Computed values

formula  space group  system  functional  remark  frequency below which phonons contribute 50% of κ<sub>L</sub> [THz]  mean free path below which phonons carry 50% of the heat [nm]
3C-SiC  F-43m  Mo on Si's site, neutral, 2 unpaired electrons, 1e20 defects/cm³, 300 K, relaxation-time approximation  HSE06 (partly with r²SCAN force constants) + T-matrix and Boltzmann transport  the same calculation in r2SCAN missed its lab check; leaves out scattering by the defect's spin or reorientation; may not be converged in the phonon mesh; from a small supercell, whose images affect the defect strongly  2.7  680